Calculated properties

## (11-20)-oriented trigonal Zn4Pd2Pt3 surface (P-3m1, No. 164), 4.3 Å film
OFR2 results
DOS within ~0.2 eV of EF: 0.415 states/eV per atom

## tetragonal Nb5Ta4Hf (P4/mmm, No. 123)
r²SCAN+SOC results
DOS within ~0.2 eV of EF: 1.400 states/eV per atom

## CaCuBi (P4/nmm)
DFT-PBEsol results
DOS within ~0.2 eV of EF: 0.152 states/eV per atom
shear modulus (VRH average): 23.95 GPa
modulus of elasticity (Hill average): 61.93 GPa
C11: 91.15 GPa
C12: 20.71 GPa
C13: 36.04 GPa

## La6ZnIn (I4/mmm), (100) surface, 5.3 Å film
DFT-r2SCAN results
DOS within ~0.2 eV of EF: 1.425 states/eV per atom

## (10-10)-oriented trigonal Pd3Mg2Sb surface (P-3m1, No. 164), 3.9 Å film
DFT-r2SCAN results
DOS within ~0.2 eV of EF: 0.525 states/eV per atom

## (10-10)-oriented hexagonal SnNi2Zr surface (P63/mmc, No. 194), 11.0 Å film
r²SCAN+rVV10 results
DOS within ~0.2 eV of EF: 0.744 states/eV per atom

## (100)-oriented tetragonal NiPt4Co3 surface (I4/mmm, No. 139), 9.4 Å film
DFT-HSE06 results
DOS within ~0.2 eV of EF: 0.292 states/eV per atom
spin polarization near the Fermi level: -16.04 %
maximum site-projected spin moment: 2.661 μB

## La2Rh2Au (Cmmm), (110) surface, 3.8 Å film
DFT-r2SCAN results
DOS within ~0.2 eV of EF: 0.653 states/eV per atom

## Ge3Te4, (001) surface slab, about 12 Å thick
DFT-HSE06 results
DOS within ~0.2 eV of EF: 0.255 states/eV per atom

## (110)-oriented tetragonal AgY2Mg surface (P4/mmm, No. 123), 13.0 Å film
DFT-r2SCAN results
DOS within ~0.2 eV of EF: 1.051 states/eV per atom

## (11-20)-oriented rhombohedral Ga2CuPt4La surface (R-3m, No. 166), 6.4 Å film
DFT-HSE06 results
DOS within ~0.2 eV of EF: 0.390 states/eV per atom

## (101)-oriented tetragonal RuZr4 surface (I4/m, No. 87), 12.1 Å film
rev-vdW-DF2 results
DOS within ~0.2 eV of EF: 1.124 states/eV per atom